Q: What does AM05 give for CaMgO2 in Pmmn ((001) biaxial strain, ε = +0.8%)?
A: The strain energy is 1.317 meV atom⁻¹ and the average in-plane stress (σ_xx + σ_yy)/2 (tensile > 0) is 2.163 GPa.